First-principles data

tungsten (W) (Im-3m, no. 229), Re on W's site at the 1/2⟨111⟩ screw dislocation, Burgers vector 1/2⟨111⟩, line along ⟨111⟩, one defect per 8.2 Å of line by GGA-PBEsol -> distance from Re to its nearest atom (at the core) 2.65 Å, Löwdin charge of Re (at the core) 0.19 e, distance of its best site from the core's centre 1.5 Å, excess Voronoi volume of its best site in the clean core 3.4 %
silicon (Si) (Fd-3m, no. 227), Re on Si's site at the 30° Shockley partial, Burgers vector 1/6⟨112⟩, line along ⟨110⟩, glide plane (111), core structure: glide set, with its core atoms paired along the line, one defect per 15.4 Å of line by r²SCAN -> distance from Re to its nearest atom (in the bulk, charge -1) 2.34 Å, Löwdin charge of Re (in the bulk, charge -1) 0.06 e